Simulation summary

Crystal; Case; Functional; ω_harm (64-site cell, 1 k-point) [cm^-1]
silicon-I; N–N complex (NSi–NSi), charge 0, D3d symmetry, local vibrational mode: the 2nd highest of 2, shared by the defect's N and N, 2-fold degenerate; PBEsol at r²SCAN's lattice; 669